{"formula": "amorphous-phase InGaZnO4", "case": "O atom (bonded to 2 In, 1 Ga and 1 Zn; to 1 In, 1 Ga and 1 Zn without the defect; 2.45 Å from the defect) at an O vacancy (charge +2; the missing O was bonded to 3 In and 1 Zn; nearest metals In at 2.2 Å, In at 2.4 Å, Zn at 2.5 Å, In at 2.5 Å and Zn at 3.1 Å)", "xc": "r2SCAN", "remark": "such values missed their lab check; a learned potential made the glass", "C_Q (e²qQ/h) of ¹⁷O [MHz]": -2.18, "quadrupolar asymmetry": 0.74}
{"formula": "w-Al0.75Sc0.25N with 2.08% of the anion sites occupied by C and 2.08% by O", "case": "fully relaxed, single Al36Sc12CN46O SQS, single domain", "xc": "r2SCAN", "remark": "not checked against measurements", "elastic stiffness C11 [GPa]": 332, "elastic stiffness C12 [GPa]": 149, "elastic stiffness C13 [GPa]": 125, "elastic stiffness C33 [GPa]": 243, "elastic stiffness C44 [GPa]": 108}
{"formula": "aqueous cleavage of the Sn-O bond of Sn(OH)3-OSn(OH)2CH3 (a cluster model of a tin-oxo resist) by acid hydrolysis with H3O⁺", "case": "3 additional explicit water molecules, 1 M etchant, hydrolysis", "xc": "B3LYP-D4/C-PCM", "remark": "this method missed its lab check; the metal has fewer neighbors than in many solids, so may react far more easily than its film; the metal may hold too few waters; ωB97M-V's barriers on metals are below measured ones; forms with a further bridge, which can be much lower, were left out", "free energy difference at 25 °C between the two points that fix the ωB97M-V barrier (upper minus lower) [kJ/mol]": 49.4}
{"formula": "aqueous cleavage of the Si-N bond of Si(NH2)2(OH)-NHSiH3 (a cluster model of silicon nitride) by H2O2 (keeping its O-O bond)", "case": "plus 3 explicit H2O, etchant conc. 1 M, proceeding associatively", "xc": "LC-ωPBE-D3(BJ)/SMD//B3LYP-D4", "remark": "this method missed its lab check; ωB97M-V's Si-N barriers are far below those from measured etch rates", "Gibbs free energy barrier at 25 °C (largest rise from the reactants or any preceding minimum) [kJ/mol]": 63.1, "log10 of the reaction rate per bond in 1/s from the Eyring equation at 25 °C with 1 M etchant": 1.7}
{"formula": "a-Al2O3 slab with 7.2 surface OH per nm²", "case": "Mo(C6H6)2 adsorbed on a full inhibitor layer of bis(dimethylamino)dimethylsilane (bound by SiMe2(NMe2)2 + H* → SiC4H12N* + C2H7N; 1.8 per nm²), cell footprint 1.11 nm²", "xc": "r²SCAN+rVV10", "remark": "not checked against measurements; a structure isn't fully relaxed; one patch of a glass that a learned potential made; the slab has a lower form", "ΔE_ads for the molecularly adsorbed state (negative = stable) [eV]": -0.63}
{"formula": "a-SiO2 slab with 4.1 surface OH per nm²", "case": "reaction O-[C5H15N2Si]* + HfCl4 → O-HfCl3* + [C5H15N2Si]Cl at a full inhibitor layer of tris(dimethylamino)(methyl)silane (bound by SiMe(NMe2)3 + H* → SiC5H15N2* + C2H7N; 1.4 per nm²), cell footprint 1.45 nm²", "xc": "HSE06-D3(BJ)//r²SCAN+rVV10", "remark": "not checked against measurements; an unconfirmed saddle; one patch of a glass that a learned potential made; other bonds change too; the slab has a lower form", "ETS relative to the separated reactants [eV]": 0.69, "activation barrier from the adsorbed state [eV]": 1.57}
{"formula": "[In(NO3)(OH)(H2O)4]⁺(aq)", "case": "octahedral, singlet, ligand bound by 1 O; ligand, in any protonation state: nitrate", "xc": "B3LYP-D4/C-PCM with no outer waters", "distance from the most positive H to its bonded O atom [Å]": 0.973, "ZPE [kJ/mol]": 334.3, "number of atoms directly bonded to the indium atom": 6}
{"formula": "W", "sg": "#229", "case": "substitutional Mn on the W site at the 1/2⟨111⟩ screw dislocation, b = 1/2⟨111⟩, line direction ⟨111⟩, defect spacing of 8.2 Å along the line", "xc": "r²SCAN on PBEsol geometries", "remark": "this method missed its lab check", "segregation energy to the dislocation, sign chosen so that positive means attraction [eV]": 0.49}
{"formula": "native cobalt oxide, modelled as wurtzite CoO(0001) with 5.7 bridging OH/nm²", "case": "reaction O-H* + Hf(NMe2)4 → O-Hf(NMe2)3* + HNMe2 (Hf(NMe2)4 = tetrakis(dimethylamido)hafnium) at a full inhibitor layer of aniline (bound by aniline + OH* → C6H6N* + H2O; 3.6 per nm²), 1.40 nm² supercell, gas pressure 10 Pa", "xc": "transition-state theory on rev-vdW-DF2//r²SCAN+rVV10", "remark": "not checked against measurements; a product has no bond to the surface, and might desorb; a surface atom is drawn up, over an unknown barrier; this method nearly closes the oxide's gap; with estimated vibrations", "common logarithm of the net per-site reaction rate in s⁻¹ at 150 °C, competition from other reactions ignored": -13.9, "common logarithm of the net per-site reaction rate in s⁻¹ at 250 °C, competition from other reactions ignored": -12.7, "common logarithm of the net per-site reaction rate in s⁻¹ at 350 °C, competition from other reactions ignored": -11.8}
{"formula": "clean Ru(0001)", "case": "Cl atom (bonded to Si) of intact adsorbed SiCl4, surface coverage 0.99 nm⁻²", "xc": "RPBE ΔSCF on r²SCAN+rVV10 geometries", "remark": "its lab check passed, but had no case like this; at best metastable, as a reacted form is lower; a charge-transfer final state, so the main line may lie higher", "Cl 2p3/2 BE (vs. EF, one-point calibration to experiment) [eV]": 200.61}
{"formula": "Si(100)-(2×1), with one F on each dimer atom", "case": "intact adsorbed N2H4, coverage 0.85 per nm²", "xc": "r²SCAN on r²SCAN+rVV10 geometries", "ΔE_vac relative to the adsorbate-free surface [eV]": -0.72}
{"formula": "a regular Si-N bond near the interface of Si3N4 on Si(001)", "case": "0.5 Å into the Si from interface 1, total charge 0, reaction: Si-N + H2O → Si-OH + H-N", "xc": "RPBE", "remark": "one path at one site in one model; not checked against measurements", "apparent activation energy relative to the separated neutral site and gas-phase H2O [eV]": 1.43, "final-state energy relative to the isolated neutral site and gas-phase H2O [eV]": 0.92}
{"formula": "a-Si3N4 with 4.3 NH2/nm² and 4.3 NH/nm²", "case": "reaction [CH3O3S]* + Ru(tmm)(CO)3 → [CH3O3S]Ru(tmm)(CO)2* + CO (Ru(tmm)(CO)3 = tricarbonyl(trimethylenemethane)ruthenium) at a full inhibitor layer of methanesulfonic acid (bound by MeSO3H + NH2* → CH3SO3* + NH3; 3.4 per nm²), less one molecule per cell,, cell footprint 1.16 nm²", "xc": "HSE06-D3(BJ)//r²SCAN+rVV10", "remark": "not checked against measurements; its edge-sharing tetrahedra may be unusually reactive; one patch of a glass that a learned potential made; the slab has a lower form", "final-state energy with products adsorbed, relative to reactants at infinite separation [eV]": 0.71, "reaction energy including product desorption, relative to the separated reactants [eV]": 0.91}
{"formula": "dissociative electron attachment to gas-phase ICl producing I⁻ and Cl", "xc": "B2GP-PLYP-D3(BJ)//ωB97X-D3(BJ)", "remark": "not checked against measurements", "thermochemical threshold Eth(0 K) [eV]": -0.95}
{"formula": "gaseous LaCl3(OH2)⁺", "case": "doublet, cation of: aquatrichlorolanthanum", "xc": "ωB97X-D3(BJ)", "largest angle subtended at La by Cl and O [degrees]": 127}
{"formula": "Sc3GaC", "sg": "Pm-3m", "case": "r2SCAN structure", "xc": "PBEsol + Boltzmann transport with a constant mean free path", "remark": "the same calculation in r2SCAN missed its lab check; its Fermi surface is small, so slight doping could change this greatly", "ordinary low-field Hall coefficient RH at 295 K (negative for electrons) [×10⁻¹⁰ m³/C]": -122}
{"formula": "TaH on N-terminated ε-TaN(10-11)", "xc": "r²SCAN+rVV10//rev-vdW-DF2", "remark": "the same calculation in rev-vdW-DF2 missed its lab check", "formation energy from bulk Ta and gaseous H2 [eV]": 0.53}
{"formula": "surface reaction cyclo[CCCH2CH2CHCHCHCH2](ads) → cyclo[CCCH2CH2CCHCHCH2](ads) + H(ads) on Rh(211)", "xc": "rev-vdW-DF2", "remark": "not checked against measurements", "reaction energy for separately adsorbed reactants and products [eV]": 0.28}
{"formula": "interstitial O near the interface of amorphous HfO2 on amorphous InGaZnO4", "case": "1.4 Å into the amorphous InGaZnO4 from interface 1, bonded to 1 O at charge +2, bonded to 1 Ga + 3 Zn at charge -2", "xc": "HSE06", "remark": "one site in one model; includes a wider rearrangement of the stack; the defect moves or rebonds away from this site; not converged with the cell's size; this method missed its lab check; includes rebonding", "ΔQ (+2/0) [amu^½ Å]": 36.0}
{"formula": "CH3NH* dissociation into CH3* and NH* on Mo(321)", "xc": "optB88-vdW//rev-vdW-DF2", "remark": "the same calculation in rev-vdW-DF2 missed its lab check", "intrinsic activation energy of the surface step, from the adsorbed reactant [eV]": 1.50}
{"formula": "bare Ta(110)", "case": "C atom (in C2H5S; bonded to 3 H and C) of reacted EtSH (split into C2H5S (on Ta) and H (on Ta)), coverage 0.81 per nm²", "xc": "PBEsol ΔSCF on r²SCAN+rVV10 geometries", "remark": "its lab check passed, but had no case like this; other products may be lower", "C 1s BE (vs. EF, one-point calibration to experiment) [eV]": 285.10}
{"formula": "amorphous oxide with a metal composition of In:Ga:Zn = 1:3:6", "case": "Zn atom (bonded to 4 O; 3.95 Å from the defect) at an O vacancy (charge 0; the missing O was bonded to 2 Ga and 1 Zn; nearest metals Ga at 1.3 Å, Ga at 1.7 Å, Zn at 2.3 Å, Ga at 3.1 Å and Zn at 3.1 Å)", "xc": "HSE06 on r²SCAN geometries", "remark": "such values missed their lab check; a learned potential made the glass", "C_Q (e²qQ/h) of ⁶⁷Zn [MHz]": 20.9}
{"formula": "bare m-ZrO2(-111) with adsorbed MoCl5", "case": "non-dissociative adsorption, θ = 0.75 nm⁻²", "xc": "rev-vdW-DF2//r²SCAN+rVV10", "remark": "not checked against measurements; at best metastable, as a reacted form is lower in r2SCAN+rVV10", "E_ads (negative for stable adsorption) [eV]": -3.02}
{"formula": "Si-Si scission by OH⁻(aq) (Si model cluster: SiH(SiH3)2-SiH3)", "case": "plus 3 explicit H2O, etchant conc. 1 M, proceeding associatively", "xc": "ωB97M-V/SMD//B3LYP-D4", "remark": "this method missed its lab check", "Gibbs free energy barrier at 25 °C (largest rise from the reactants or any preceding minimum) [kJ/mol]": 63.8, "log10 of the reaction rate per bond in 1/s from the Eyring equation at 25 °C with 1 M etchant": 1.6, "log10 of the dilute-limit bimolecular TST rate constant per bond in M⁻¹ s⁻¹ at 25 °C": 1.6}